1. methylated amorphous SiO2 (a model of SiOCH), with 2.8 Si-CH3 and 1.4 OH per nm², reaction CCTBA → Co2(CO)5(C6H10)* + CO (CCTBA = dicobalt hexacarbonyl tert-butylacetylene) at a full inhibitor layer of (dimethylamino)trimethylsilane (bound by SiMe3(NMe2) + H* → SiC3H9* + C2H7N; 0.7 per nm²), 1.45 nm² cell: r2SCAN+rVV10 (remark: not checked against measurements; one patch of a glass that a learned potential made; the slab may have a lower form) transition-state energy relative to the separated reactants 1.54 eV, activation barrier relative to the adsorbed state 2.36 eV, E$_{TS}$(inhibited) − E$_{TS}$(uninhibited), each at its best site 0.70 eV, reaction energy to the adsorbed products, relative to the separated reactants 1.21 eV, ΔE$_{r}$ for non-interacting reactants going to non-interacting products 1.44 eV